Compound  Method  Remark  per-path rate constant for hopping in the lowest-barrier direction at 25 °C [s⁻¹]  per-path rate constant for hopping in the lowest-barrier direction at 100 °C [s⁻¹]  per-path rate constant for hopping in the lowest-barrier direction at 250 °C [s⁻¹]  per-path rate constant for hopping in the lowest-barrier direction at 400 °C [s⁻¹]
Cu adatom (single) on Cu(100), top layer Cu_3Pb in composition  transition-state theory on RPBE with r²SCAN+rVV10's prefactor  not checked against measurements; the adatom is metastable, as it's lower once it enters or rearranges the surface; the added element's arrangement is assumed  3.6e+06  5.8e+07  1.4e+09  8e+09